{"formula": "VSe2 (vanadium diselenide)", "sg": "P6_3/mmc", "xc": "r2SCAN+D3(BJ)", "density of electronic states g(E) within roughly 0.4 eV on either side of the Fermi level [states/eV per atom]": 0.493, "spin polarization near the Fermi level [%]": 44.09, "largest atomic spin magnetic moment [μ_B]": 1.222}
{"formula": "Ge3Si3C4", "sg": "Imm2", "case": "Ga replacing Ge (site 1 of 3), substituted fraction x = 1/15", "xc": "PET-OMat-S (machine-learned potential)", "substitution energy [eV]": -0.80}
{"formula": "rhombohedral lanthanum aluminate", "sg": "R-3c", "case": "Ru replacing Al, 25% Ru doping", "xc": "M05", "theoretical gap between the highest occupied and lowest unoccupied levels [eV]": 2.577, "total spin magnetic moment of the cell [μ_B]": 1, "largest atomic spin magnetic moment [μ_B]": 0.822}
{"formula": "SnCaK2O4", "sg": "P2/m", "case": "neutral antisite K on the Ca sublattice, supercell of 32 atoms", "xc": "DFT-r2SCAN", "total spin magnetic moment of the cell [μ_B]": 1, "largest atomic spin magnetic moment [μ_B]": 0.175}